Ba1 Ca1 Cu2 Si2 (P-3m1, #164) by r2SCAN+SOC → volume 22.5 Å³/atom